crystal  symmetry  system  method  remark  result
cubic GaAs  -  W at the Ga position, electrically neutral, paramagnetic with 1 unpaired e⁻  r²SCAN + T-matrix and Boltzmann transport  this method missed its lab check; leaves out scattering by the defect's spin or reorientation; rough, as the forces aren't linear in the displacement; the force constants are rough; sensitive to a small gap between the defect's levels  lattice thermal conductivity at 300 K (1e17 defects/cm³) 42.5 W/(m K); lattice thermal conductivity at 300 K (1e18 defects/cm³) 42.1 W/(m K); lattice thermal conductivity at 300 K (1e19 defects/cm³) 38.7 W/(m K); lattice thermal conductivity at 300 K (1e20 defects/cm³) 25.3 W/(m K); lattice thermal conductivity at 300 K (1e21 defects/cm³) 10.1 W/(m K)
monoclinic HfO2  -  Ni at the Hf position, defects with charge -2 and 2 unpaired electrons, no phonon scattering by free carriers, mean over crystal directions  HSE06 (partly with r²SCAN force constants) + T-matrix and Boltzmann transport  the same calculation in r2SCAN missed its lab check on dopants that give free carriers; the defect's scattering is probably a little low; leaves out scattering by the defect's spin or reorientation; the host's anharmonic force constants fit less well than usual  lattice thermal conductivity at 300 K (1e17 defects/cm³) 13.1 W/(m K); lattice thermal conductivity at 300 K (1e18 defects/cm³) 13.0 W/(m K); lattice thermal conductivity at 300 K (1e19 defects/cm³) 12.8 W/(m K); lattice thermal conductivity at 300 K (1e20 defects/cm³) 11.2 W/(m K); lattice thermal conductivity at 300 K (1e21 defects/cm³) 6.43 W/(m K)
α-Ga2O3  R-3c  As on O's site, charge +5, As relaxed off the site, like an interstitial beside a vacancy, no free-carrier scattering, averaged over directions  HSE06 (partly with r²SCAN force constants) + T-matrix and Boltzmann transport  the same calculation in r2SCAN missed its lab check on dopants that give free carriers; the defect's scattering is probably a little low; rough, as it's largely extrapolated to long waves; rough, as a distortion around the defect is nearly unstable  lattice thermal conductivity at 300 K (1e21 defects/cm³) 3.06 W/(m K)
wurtzite AlN  P63mc  C on N's site, charge +5, C relaxed off the site, like an interstitial beside a vacancy, no free-carrier scattering, 1e20 defects/cm³, averaged over directions  HSE06 (partly with r²SCAN force constants) + T-matrix and Boltzmann transport  the same calculation in r2SCAN missed its lab check on dopants that give free carriers; the defect's scattering is probably a little low; the force constants are rough  lattice thermal conductivity at 300 K (free paths limited by boundaries to 20 nm) 20.2 W/(m K); lattice thermal conductivity at 300 K (free paths limited by boundaries to 100 nm) 33.9 W/(m K); lattice thermal conductivity at 300 K (free paths limited by boundaries to 1000 nm) 53.6 W/(m K)
3C-SiC  -  In at the C position, 1 × 10^20 defects per cm^3, each with charge +1 and 2 unpaired electrons, no phonon scattering by free carriers  PBEsol (partly with r²SCAN force constants) + T-matrix and Boltzmann transport  the same calculation in r2SCAN missed its lab check on dopants that give free carriers; the defect's scattering is probably a little low; leaves out scattering by the defect's spin or reorientation; may not be converged in the phonon mesh; rough, as its electronic state depends on the k-points  lattice thermal conductivity at 300 K (with only the defect's force-constant change) 171 W/(m K)
beta-Si3N4  -  vanadium at the Si position, direction-averaged, defect charge +1, carrier-phonon scattering not included  PBEsol (partly with r²SCAN force constants) + T-matrix and Boltzmann transport  the same calculation in r2SCAN missed its lab check on dopants that give free carriers; the defect's scattering is probably a little low; this method makes the pure crystal's conductivity far too high  lattice thermal conductivity at 300 K (1e17 defects/cm³) 163 W/(m K); lattice thermal conductivity at 300 K (1e18 defects/cm³) 161 W/(m K); lattice thermal conductivity at 300 K (1e19 defects/cm³) 150 W/(m K); lattice thermal conductivity at 300 K (1e20 defects/cm³) 99.3 W/(m K); lattice thermal conductivity at 300 K (1e21 defects/cm³) 41.1 W/(m K)
wurtzite ZnO  -  Rh at the Zn position, neutral defect with 3 unpaired electrons, concentration 1 × 10²⁰ cm⁻³, directionally averaged  PBEsol (partly with r²SCAN force constants) + T-matrix and Boltzmann transport  the same calculation in r2SCAN missed its lab check; leaves out scattering by the defect's spin or reorientation  lattice thermal conductivity at 300 K (with only the defect's mass change) 42.1 W/(m K); lattice thermal conductivity at 300 K (with only the defect's force-constant change) 29.4 W/(m K)
wurtzite GaN  P63mc  La on Ga's site, charge +1, 1 unpaired electron, no free-carrier scattering, averaged over directions  PBEsol (partly with r²SCAN force constants) + T-matrix and Boltzmann transport  the same calculation in r2SCAN missed its lab check on dopants that give free carriers; the defect's scattering is probably a little low; leaves out scattering by the defect's spin or reorientation; rough, as it's largely extrapolated to long waves; rough, as its electronic state depends on the k-points; sensitive to a small gap between the defect's levels  lattice thermal conductivity at 300 K (1e21 defects/cm³) 19.3 W/(m K)
wurtzite InN  -  Zr at the In position, q = +1, n_def = 1 × 10²⁰ cm⁻³, no scattering by free carriers  HSE06 (partly with r²SCAN force constants) + T-matrix and Boltzmann transport  the same calculation in r2SCAN missed its lab check on dopants that give free carriers; the defect's scattering is probably a little low  lattice thermal conductivity at 300 K (perpendicular to c) 90.3 W/(m K); lattice thermal conductivity at 300 K (along c) 94.9 W/(m K)
Ge-I  -  substitutional S impurity, q = +2, n_def = 1 × 10²⁰ cm⁻³, no scattering by free carriers  PBEsol (partly with r²SCAN force constants) + T-matrix and Boltzmann transport  the same calculation in r2SCAN missed its lab check on dopants that give free carriers; from a small supercell, whose images affect the defect strongly; the host's gap nearly or wholly closes in this functional; the force constants are rough; sensitive to a small gap between the defect's levels  lattice thermal conductivity at 300 K (free paths limited by boundaries to 20 nm) 6.28 W/(m K); lattice thermal conductivity at 300 K (free paths limited by boundaries to 100 nm) 12.5 W/(m K); lattice thermal conductivity at 300 K (free paths limited by boundaries to 1000 nm) 22.6 W/(m K)
zincblende GaP  -  B interstitial, q = +1, n_def = 1 × 10²⁰ cm⁻³, no scattering by free carriers  r²SCAN + T-matrix and Boltzmann transport  this method missed its lab check on dopants that give free carriers; the defect's scattering is probably a little low  lattice thermal conductivity at 300 K (with only the defect's force-constant change, as if it had no mass) 29.3 W/(m K)
GaInZnO4  No. 160  Ir at the Zn position, ordered cell, q = +3, no phonon-electron scattering, n_def = 1e20 cm⁻³, isotropic average  r²SCAN + T-matrix and Boltzmann transport  this method missed its lab check on dopants that give free carriers; the real, disordered material conducts heat much less well  lattice thermal conductivity at 300 K (with only the defect's mass change) 18.3 W/(m K)
rutile SnO2  No. 136  S at the O position, neutral charge state, isotropic average  PBEsol (partly with r²SCAN force constants) + T-matrix and Boltzmann transport  the same calculation in r2SCAN missed its lab check  lattice thermal conductivity at 300 K (1e17 defects/cm³) 38.4 W/(m K); lattice thermal conductivity at 300 K (1e18 defects/cm³) 38.2 W/(m K); lattice thermal conductivity at 300 K (1e19 defects/cm³) 37.1 W/(m K); lattice thermal conductivity at 300 K (1e20 defects/cm³) 29.7 W/(m K); lattice thermal conductivity at 300 K (1e21 defects/cm³) 15.3 W/(m K)
diamond cubic Si  -  substitutional Rh impurity, charge-neutral paramagnetic centers with 1 unpaired electron, N_def = 1×10^20 cm^-3  r²SCAN + T-matrix and Boltzmann transport  this method missed its lab check; leaves out scattering by the defect's spin or reorientation; rough, as its electronic state depends on the k-points  lattice thermal conductivity at 300 K (free paths limited by boundaries to 20 nm) 12.4 W/(m K); lattice thermal conductivity at 300 K (free paths limited by boundaries to 100 nm) 21.9 W/(m K); lattice thermal conductivity at 300 K (free paths limited by boundaries to 1000 nm) 29.6 W/(m K)
zincblende GaSb  No. 216  V_Sb, defect charge +3, carrier-phonon scattering not included  r²SCAN + T-matrix and Boltzmann transport  this method missed its lab check on dopants that give free carriers; the defect's scattering is probably a little low; a lower structure may have been missed; this charge state may not be the stable one  lattice thermal conductivity at 300 K (1e17 defects/cm³) 36.0 W/(m K); lattice thermal conductivity at 300 K (1e18 defects/cm³) 33.6 W/(m K); lattice thermal conductivity at 300 K (1e19 defects/cm³) 23.0 W/(m K); lattice thermal conductivity at 300 K (1e20 defects/cm³) 9.41 W/(m K); lattice thermal conductivity at 300 K (1e21 defects/cm³) 2.79 W/(m K)
bixbyite In2O3  -  P at the O position, charge state +3, off-site P (interstitial–vacancy-like), free-carrier scattering neglected, defect concentration 1×10²⁰ cm⁻³  PBEsol (partly with r²SCAN force constants) + T-matrix and Boltzmann transport  the same calculation in r2SCAN missed its lab check on dopants that give free carriers; the defect's scattering is probably a little low  lattice thermal conductivity at 300 K (free paths limited by boundaries to 20 nm) 2.55 W/(m K); lattice thermal conductivity at 300 K (free paths limited by boundaries to 100 nm) 3.38 W/(m K); lattice thermal conductivity at 300 K (free paths limited by boundaries to 1000 nm) 4.86 W/(m K)